First-principles data

[r²SCAN on HSE06 geometries] h-boron nitride (P63/mmc), complex of a B antisite on the N site and Mg substituting for B, at the measured lattice, charge +2, spin 1/2, about Cs symmetry, nucleus: N with 3 B at 1.45 to 1.49 Å, 3.11 Å from the atom with the most spin, mean of 2 alike: ¹⁴N NQCC = 0.97 MHz, local spin population from Voronoi analysis = 0.024 electrons
[r²SCAN on HSE06 geometries] wurtzite aluminum nitride, complex of C substituting for N and Ge substituting for Al, charge +1, spin 1/2, about Cs symmetry, nucleus: N with 4 Al at 1.88 to 1.93 Å, 3.09 Å from the atom with the most spin: ¹⁴N NQCC = 0.48 MHz, local spin population from Voronoi analysis = 0.063 electrons
[r²SCAN on HSE06 geometries] wurtzite gallium(III) nitride (P63mc), Ru substituting for Ga, charge -1, spin 2, about Cs symmetry, nucleus: N with 3 Ga at 1.90 Å and 1 Ru at 2.15 Å, 2.15 Å from the atom with the most spin, mean of 2 alike (remark: the ground state is unsure): ¹⁴N NQCC = -0.90 MHz, local spin population from Voronoi analysis = 0.175 electrons
[r²SCAN on HSE06 geometries] hexagonal lanthana (P-3m1), complex of Al substituting for La and N substituting for O, charge 0, spin 1/2, on the O site with 6 La at a mean 2.73 Å, about Cs symmetry, nucleus: N with 5 La at 2.43 to 2.75 Å, part of the defect and with the most spin (remark: this charge is never the stable one): ¹⁴N NQCC = 5.71 MHz, local spin population from Voronoi analysis = 0.870 electrons
[r²SCAN on HSE06 geometries] alpha-Al2O3 (R-3c), Hf on Al's site next to N on O's site, charge -1, spin 1/2, about C1 symmetry, nucleus: N with 3 Al at 1.82 to 1.92 Å and 1 Hf at 2.05 Å, part of the defect, 2.05 Å from the atom with the most spin: ¹⁴N NQCC = -1.28 MHz, local spin population from Voronoi analysis = 0.001 electrons
[HSE06] bixbyite yttria, complex of Hf substituting for Y and N substituting for O, charge -1, spin 1/2, on the Y site with 6 O at a mean 2.28 Å, about C1 symmetry, nucleus: N with 1 Hf at 2.03 Å and 3 Y at 2.31 to 2.34 Å, part of the defect, 5.4 Å from the atom with the most spin (remark: the sign means little, as η is near 1): ¹⁴N NQCC = -0.92 MHz, EFG asymmetry parameter η = 0.98